Simulation summary

crystal; case; method; remark; result
a free-standing (101) film of 5 cation layers cut from tetragonal (P42/nmc) HfO2; indexed on a 3.6 × 3.6 × 5.2 Å cell, with 3 H2O taken up on each face per 45 Å² cell; r2SCAN+rVV10; "this method missed its lab check; the bare film is only metastable; it may have no barrier to the lower form; only metastable"; energy change from the bare film (per H2O taken up, negative if favorable) -1.419 eV
near-interface Si_Al in an a-Al2O3/a-SiO2 stack; 5-coordinated site (all O) in amorphous Al2O3, 4.9 Å away from interface 2; HSE06; "one site in one model; includes a wider rearrangement of the stack; this method missed its lab check"; effective correlation energy U (charge +1) 5.12 eV
Zr–N bond scission by HCl(aq) in the ZrF3-NH2 cluster model of an oxidized Zr nitride surface; route starting with metal binding of the new group, in 1 M pre-associated etchant with 3 extra explicit solvent waters; r2SCAN-D4/SMD//B3LYP-D4; "this method missed its lab check; the change with temperature is unreliable; the metal has fewer neighbors than in many solids, so may react far more easily than its film; the metal may hold too few waters; ωB97M-V's barriers on metals are below measured ones"; log10 of the Eyring rate per bond in s⁻¹ (80 °C, 1 mol/L of preassociated etchant) 6.0
polar orthorhombic HfO2 (space group 29) with cation-site Sc at 6.25% and compensating O vacancies on 1.56% of the O sublattice; biaxially strained (0%) (111) film, single Hf30Sc2O63 SQS, coherent polarization reversal, O-crossing path through Pbcm (cation planes traversed); r²SCAN; not checked against measurements; "switching barrier 178.6 meV per formula unit; energy of the reversed state relative to the start, with the dopants left in place 1.8 meV per formula unit; spontaneous polarization (half the charge switched along c) 68.5 μC/cm²"